Calculated properties

[r²SCAN] BaLa2Si6 [#191]: C11 = 90.7 GPa, C12 = 74.0 GPa, C13 = 45.4 GPa, C33 = 121 GPa, C44 = 58.1 GPa
[r²SCAN] Nb6FeAs2 [#189]: magnetic moment = 0.0 μB per atom
[r²SCAN] CuAu5 [#189]: D(EF) with spin-orbit interaction = 0.31 per eV per atom
[r²SCAN] Ba(BrO3)2·H2O [#15]: dE_g/dP = -40.3 meV/GPa, calculated V(dE_g/dV) = 1.37 eV, calculated logarithmic volume derivative of the minimum direct bandgap = 1.36 eV, inverse volume compressibility = 34.0 GPa